{"formula": "the gas-phase reaction RuCpCl(CO)2 → RuCpCl(CO) + CO", "xc": "CCSD(T)//PBE0-D3(BJ)", "DH_298 (bond dissociation enthalpy) [kJ/mol]": 145.9}
{"formula": "amorphous MoO3 with 4.1 OH per nm² (a model of molybdenum's native oxide)", "case": "reaction HfCp2Me2 → HfC12H16* (in which its Hf-C bond parts; HfCp2Me2 = bis(cyclopentadienyl)dimethylhafnium), 1.46 nm² cell", "xc": "r2SCAN+rVV10", "remark": "one patch of a glass that a learned potential made", "length of the new C-C bond in the product [Å]": 1.52}
{"formula": "Mg and Ti co-doped wurtzite AlN (8.33% and 8.33% of cation sites, respectively)", "case": "film orientation (0001), -3% biaxial strain, single quasi-random Al40Mg4Ti4N48 supercell, mono-domain", "xc": "r2SCAN+rVV10", "remark": "not checked against measurements", "elastic stiffness constant C11 [GPa]": 417, "elastic stiffness constant C12 [GPa]": 182, "elastic stiffness constant C13 [GPa]": 121, "elastic stiffness constant C33 [GPa]": 399, "elastic stiffness constant C44 [GPa]": 96}
{"formula": "perovskite-structured BaTiO3", "case": "(001) film clamped to the lattice of SrVO3, space group P4mm, pseudocubic axes a ≤ b, single domain at 0 K and fixed strain", "xc": "DFT (LDA)", "remark": "the same calculation in r2SCAN+rVV10 missed its lab check; the cell is polar, so this may be a frozen ferroelectric's response", "relative permittivity normal to the film between −1 and +1 MV/cm": 18.2, "out-of-plane polarization change ΔP⊥ under a field of 1 MV/cm applied in the stiffer sense [μC/cm2]": 1.52, "energy-storage density W at 1 MV/cm normal to the film in the stiffer sense [J/cm³]": 0.75}
{"formula": "zinc selenide (ZnSe)", "case": "phosphorus incorporated on the zinc sublattice", "xc": "DD-RSH-CAM", "remark": "a charge may not be stable", "(+2/+3) triple donor level above the valence band [eV]": 0.58, "(+2/+3) triple donor level below the conduction band [eV]": 2.50, "(+1/+2) double donor level above the valence band [eV]": 0.75, "(+1/+2) double donor level below the conduction band [eV]": 2.33, "(-2/-1) double acceptor level above the valence band [eV]": 3.05, "(-2/-1) double acceptor level below the conduction band [eV]": 0.03}
{"formula": "Ru at the fcc Cu Σ13 (431)[-111] symmetric tilt boundary", "case": "one solute per 0.98 nm² of boundary area", "xc": "DFT (r2SCAN)", "remark": "this method missed its lab check", "minimum segregation energy over all sites, relative to a substitutional site in bulk Cu (negative if bound) [eV]": -0.12}
{"formula": "polar orthorhombic (Pca21) Hf0.5Zr0.5O2 with La on 6.25% of the cation sites, Ce on 3.12% of the cation sites and compensating vacancies on 1.56% of the O sites", "case": "stress-free, one quasi-random Zr15Hf14La2CeO63 cell, single domain, axis 1 the long one and 3 along the polarization as counted from fluorite", "xc": "r2SCAN+rVV10", "remark": "not checked against measurements", "elastic stiffness constant C11 [GPa]": 350, "elastic stiffness constant C22 [GPa]": 364, "elastic stiffness constant C33 [GPa]": 369, "elastic stiffness constant C23 [GPa]": 127, "elastic stiffness constant C13 [GPa]": 116, "elastic stiffness constant C12 [GPa]": 138}
{"formula": "free pair of neutral aluminum and silver atoms", "case": "μ < 0 if Ag is δ−, lowest-energy electronic solution found", "xc": "scalar-relativistic r2SCAN", "dipole moment at a separation of 1.8 Å [D]": -0.07, "dipole moment at a separation of 2 Å [D]": 0.03, "dipole moment at a separation of 2.2 Å [D]": -0.06}
{"formula": "alpha-alumina", "case": "carbon in an interstitial position, total magnetization (μB): 0 for q = +2, 1 for q = +1, metastable minimum for q = +2", "xc": "DFT (r2SCAN)", "remark": "the same atoms are lower as another defect; one charge is never the lowest (negative U); such energies were too low in their lab check", "optical ionization energy (vertical) for electron detrapping from charge +1 [eV]": 5.79, "vertical optical emission energy, defect to valence band, charge +1 before capture [eV]": 1.36}
{"formula": "disordered RuO2 layer on Ru(0001), with 3.8 OH per nm² (a model of ruthenium's native oxide)", "case": "reaction [C6H6N]* + HfCl4 → Cl* + [C6H6N]HfCl3 at a full inhibitor layer of aniline (bound by aniline + OH* → C6H6N* + H2O; 3.8 per nm²), 1.57 nm² cell, gas at 10 Pa", "xc": "transition-state theory on r2SCAN+rVV10", "remark": "not checked against measurements; from a constrained structure, not a true saddle; one patch of a glass that a learned potential made; the products lie above the transition state; with estimated vibrations", "Arrhenius activation energy of the reaction from the adsorbed state at 250 °C [eV]": 0.87, "log10 of the pre-exponential factor for the reaction from the adsorbed state in s⁻¹ at 250 °C": 13.1, "log10 of the rate constant from the adsorbed state in s⁻¹ at 250 °C": 4.8, "log10 of the reaction probability per surface collision at 250 °C": -9.7}
{"formula": "Cl-terminated Si(001)-(2×1) under −3.0% in-plane strain", "case": "reaction SiCl2(g) + Cl* → SiCl3* (insertion in a surface bond) at a surface Si atom, slab model with a 2.22 nm² lateral cell", "xc": "transition-state theory on ωB97M-V//r2SCAN+rVV10 with a CCSD(T) cluster correction", "remark": "not checked against measurements", "log10 k_ads→TS (k in s⁻¹) at 800 °C": 8.3}
{"formula": "dissociative electron attachment to gas-phase SO2F yielding SO2⁻ + F", "xc": "r2SCAN-D4//ωB97X-D3(BJ)", "remark": "not checked against measurements", "0 K thermochemical threshold energy [eV]": 0.87}